## ZnTe in F-43m, cubic, perfect dislocation of 60° character, Burgers vector b = 1/2⟨110⟩, ξ = ⟨110⟩, glide on (111), lowest-energy core configuration among those tried, dipole supercell, d_core–core = 20 Å
r2SCAN results
remark: not checked against measurements; a split core, whose energy depends on the cell
line energy (core and elastic parts, mean of the Te and Zn cores): 0.705 eV/Å

## GaAs in F-43m, cubic, sessile Lomer edge dislocation, Burgers vector 1/2⟨110⟩, line along ⟨110⟩, glide plane (001), core structure: 5/7 ring, dipole array with cores 20 Å apart
HSE06 on r2SCAN geometries results
remark: not checked against measurements; the crystal between the cell's cores is strongly sheared
line energy (core and elastic parts, mean of the As and Ga cores): 1.050 eV/Å

## BP in F-43m, cubic, 90° Shockley partial dislocation, Burgers vector 1/6⟨112⟩, line along ⟨110⟩, glide plane (111), core structure: glide set, with the single-period reconstruction, dipole array with cores 16 Å apart
dielectric-dependent r2SCAN hybrid on r2SCAN geometries results
remark: not checked against measurements; the cell has little or no gap, so it may not be converged; an electronic state is unsure
line energy (core, elastic and stacking fault parts, mean of the B and P cores): 1.220 eV/Å

## ZnSe in F-43m, cubic, 30° Shockley partial dislocation, Burgers vector 1/6⟨112⟩, line along ⟨110⟩, glide plane (111), core structure: glide set, unreconstructed, dipole array with cores 19 Å apart
dielectric-dependent r2SCAN hybrid on r2SCAN geometries results
remark: not checked against measurements
line energy (core, elastic and stacking fault parts, mean of the Se and Zn cores): 0.319 eV/Å

## Pt in Fm-3m, cubic, 90° (edge) 1/2⟨110⟩ dislocation, b ∥ ⟨110⟩ with b = 1/2⟨110⟩, ξ ∥ ⟨112⟩, (111) glide plane, periodic array of dipoles with cores spaced 25 Å
PBEsol results
remark: not checked against measurements
line energy (core and elastic parts): 0.837 eV/Å
prelogarithmic elastic factor: 0.450 eV/Å
excess volume per unit length: 3.9 Å³/Å

## GaN in P6_3mc, hexagonal, 1/6⟨2-203⟩ Frank–Shockley partial, Burgers vector 1/6⟨2-203⟩, line along ⟨11-20⟩, fault plane (0001), core structure: 5/7 ring, with every atom fourfold, dipole array with cores 16 Å apart
dielectric-dependent r2SCAN hybrid on r2SCAN geometries results
remark: not checked against measurements
line energy (core, elastic and stacking fault parts, mean of the Ga and N cores): 2.182 eV/Å

## AlN in P6_3mc, hexagonal, edge-type threading dislocation, Burgers vector 1/3⟨11-20⟩, line along [0001], glide plane (1-100), core structure: 5/7 ring, dipole array with cores 18 Å apart
HSE06 on r2SCAN geometries results
remark: not checked against measurements
line energy (core and elastic parts): 2.931 eV/Å

## Hf in P63/mmc, prismatic ⟨a⟩ edge dislocation, Burgers vector 1/3⟨11-20⟩, line along [0001], glide plane (1-100), dipole array with cores 24 Å apart
r2SCAN on PBEsol geometries results
remark: not checked against measurements
line energy (core and elastic parts): 0.975 eV/Å

## Ta in Im-3m, 1/2⟨111⟩ 71° mixed dislocation, Burgers vector 1/2⟨111⟩, line along ⟨111⟩, glide plane (110), dipole array with cores 23 Å apart
r2SCAN on PBEsol geometries results
remark: not checked against measurements
line energy (core and elastic parts): 1.102 eV/Å

## GaP in F-43m, Lomer edge dislocation, Burgers vector 1/2⟨110⟩, line along ⟨110⟩, glide plane (001), core structure: 5/7 ring, dipole array with cores 19 Å apart
dielectric-dependent r2SCAN hybrid on r2SCAN geometries results
remark: not checked against measurements; the crystal between the cell's cores is strongly sheared
line energy (core and elastic parts, mean of the Ga and P cores): 1.227 eV/Å

## BAs in F-43m, Frank partial of vacancy type, Burgers vector 1/3⟨111⟩, line along ⟨110⟩, fault plane (111), lowest core structure found, dipole array with cores 14 Å apart
dielectric-dependent r2SCAN hybrid on r2SCAN geometries results
remark: not checked against measurements; a split core, whose energy depends on the cell
line energy (core, elastic and stacking fault parts, mean of the As and B cores): 1.600 eV/Å

## InAs in F-43m, 30° Shockley partial, Burgers vector 1/6⟨112⟩, line along ⟨110⟩, glide plane (111), core structure: glide set, with its core atoms paired along the line, dipole array with cores 21 Å apart
LAK on r2SCAN geometries results
remark: not checked against measurements; the cell has little or no gap, so it may not be converged
line energy (core, elastic and stacking fault parts, mean of the As and In cores): 0.335 eV/Å

## W in Im-3m, cubic, 90° (edge) 1/2⟨111⟩ dislocation, b ∥ ⟨111⟩ with b = 1/2⟨111⟩, ξ ∥ ⟨112⟩, (110) glide plane, periodic array of dipoles with cores spaced 24 Å
RPBE on PBEsol geometries results
remark: not checked against measurements
line energy (core and elastic parts): 2.039 eV/Å

## ZnO in P6_3mc, hexagonal, edge-type threading dislocation, Burgers vector 1/3⟨11-20⟩, line along [0001], glide plane (1-100), core structure: 8 ring, dipole array with cores 18 Å apart
HSE06 on r2SCAN geometries results
remark: not checked against measurements
line energy (core and elastic parts): 1.220 eV/Å

## AlSb in F-43m, 90° Shockley partial, Burgers vector 1/6⟨112⟩, line along ⟨110⟩, glide plane (111), core structure: glide set, with the single-period reconstruction, dipole array with cores 21 Å apart
dielectric-dependent r2SCAN hybrid on r2SCAN geometries results
remark: not checked against measurements; the cell has little or no gap, so it may not be converged; an electronic state is unsure
line energy (core, elastic and stacking fault parts, mean of the Al and Sb cores): 0.513 eV/Å

## GaSb in F-43m, cubic, undissociated screw dislocation, b = 1/2⟨110⟩, ξ ∥ ⟨110⟩, most favourable core geometry identified, periodic array of dipoles with cores spaced 21 Å
dielectric-dependent r2SCAN hybrid on r2SCAN geometries results
remark: not checked against measurements; a split core, whose energy depends on the cell; the lowest core is split in two, so its energy depends on the cell
line energy (core and elastic parts): 0.618 eV/Å